crystal	system	functional	remark	log10 of the rate per molecule in s⁻¹ at a co-reactant partial pressure of 100 Pa and 200 °C	log10 of the rate per molecule in s⁻¹ at a co-reactant partial pressure of 100 Pa and 300 °C	log10 of the rate per molecule in s⁻¹ at a co-reactant partial pressure of 100 Pa and 400 °C
gas-phase reaction Sb(NMe2)3 + H2O → Sb(NMe2)2(OH) + HNMe2	-	transition-state theory on PBE0-D3(BJ)	not checked against measurements; the barrier from the reactants' complex may be much higher	0.5	0.8	1.1
gas-phase reaction B(NEt2)3 + HF → BF(NEt2)2 + HNEt2	-	transition-state theory on PBE0-D3(BJ)	not checked against measurements; the barrier from the reactants' complex may be much higher	-1.8	-0.9	-0.3
the gas-phase reaction Sn(tBu)(NMe2)3 + H2O → Sn(tBu)(NMe2)2(OH) + HNMe2	-	transition-state theory on r2SCAN-D4//PBE0-D3(BJ)	not checked against measurements; the reactants first form a complex; the barrier from the reactants' complex may be much higher	3.7	3.5	3.3
gas-phase reaction Se(OMe)2 + NH3 → Se(NH2)(OMe) + MeOH	-	transition-state theory on r2SCAN-D4//PBE0-D3(BJ)	not checked against measurements; the barrier from the reactants' complex may be much higher	-10.2	-8.0	-6.4
gas-phase reaction B(OtBu)3 + NH3 → B(NH2)(OtBu)2 + tBuOH	-	transition-state theory on ωB97M(2)//PBE0-D3(BJ)	not checked against measurements; the barrier from the reactants' complex may be much higher	-11.1	-8.8	-7.1
gas-phase reaction IrCp(cod) + NH3 → Ir(NH2)(cod) + CpH	cod: 1,5-cyclooctadiene	transition-state theory on r2SCAN-D4//ωB97M-V	not checked against measurements; the saddle lies below the separated products; a species has a lower, rearranged form; the barrier from the reactants' complex may be much higher	-14.2	-10.2	-7.4
gas-phase reaction SnCl2 + HF → SnFCl + HCl	-	transition-state theory on PBE0-D3(BJ)	not checked against measurements; the saddle lies below the separated products; the reactants first form a complex; the barrier from the reactants' complex may be much higher	3.7	3.6	3.5
gas-phase reaction Sb(OiPr)3 + H2O → Sb(OH)(OiPr)2 + iPrOH	-	transition-state theory on PBE0-D3(BJ)	not checked against measurements; the barrier from the reactants' complex may be much higher	-1.5	-0.9	-0.5
the gas-phase reaction Mo(NEtMe)6 + NH3 → Mo(NH2)(NEtMe)5 + HNEtMe	-	transition-state theory on ωB97M-V//PBE0-D3(BJ)	not checked against measurements; the barrier from the reactants' complex may be much higher	-28.3	-23.2	-19.6
the gas-phase reaction SiH4 + H2S → SiH3(SH) + H2	-	transition-state theory on CCSD(T)//PBE0-D3(BJ)	not checked against measurements; the barrier from the reactants' complex may be much higher	-19.6	-15.5	-12.5
gas-phase reaction SiH3(NiPr2) + NH3 → SiH3(NH2) + HNiPr2	-	transition-state theory on r2SCAN-D4//PBE0-D3(BJ)	not checked against measurements; the barrier from the reactants' complex may be much higher	-10.3	-8.2	-6.7
gas-phase reaction HfI4 + H2S → HfI3(SH) + HI	-	transition-state theory on ωB97M-V//PBE0-D3(BJ)	not checked against measurements; the barrier from the reactants' complex may be much higher	-4.6	-3.2	-2.2
gas-phase reaction WO2Cl2 + HF → WO2FCl + HCl	-	transition-state theory on ωB97M(2)//PBE0-D3(BJ)	not checked against measurements; the barrier from the reactants' complex may be much higher	-2.0	-1.2	-0.6
the gas-phase reaction Bi(OMe)3 + H2O → Bi(OH)(OMe)2 + MeOH	-	transition-state theory on ωB97M-V//PBE0-D3(BJ)	not checked against measurements; the barrier from the reactants' complex may be much higher	0.3	0.7	0.9
the gas-phase reaction Sn(OMe)4 + H2O → Sn(OH)(OMe)3 + MeOH	-	transition-state theory on r2SCAN-D4//PBE0-D3(BJ)	not checked against measurements; the saddle lies below the separated products; the reactants first form a complex; the barrier from the reactants' complex may be much higher	5.0	4.6	4.2
gas-phase reaction Pt(MeCp)Me3 + SiH4 → Pt(MeCp)HMe2 + SiH3Me	-	transition-state theory on r2SCAN-D4//PBE0-D3(BJ)	not checked against measurements; oxidative addition wasn't searched	-13.9	-11.1	-9.2